Computed values

HSE06 gives a substitutional zirconium impurity at the aluminum site adjacent to a substitutional calcium impurity at the aluminum site in corundum (alumina) (charge +2, spin 1, about C1 symmetry, nucleus: Al with 6 O at 1.80 to 2.03 Å, 1.97 Å from the atom with the most spin, mean of 2 alike) (remark: the isotropic part lacks core polarization) an isotropic ²⁷Al hyperfine coupling a of -8.02 MHz and an axial ²⁷Al hyperfine coupling b (A∥ = a + 2b) of -0.31 MHz. PBEsol (partly with r²SCAN force constants) + T-matrix and Boltzmann transport gives a substitutional gold impurity at the gallium site in indium gallium zinc oxide in R3m (ordered model, neutral, 1e20 defects/cm³) (remark: the same calculation in r2SCAN missed its lab check; the real, disordered material conducts heat much less well) a mean phonon-defect scattering rate from the force-constant change alone (1.5 THz) of 3.2 ns⁻¹.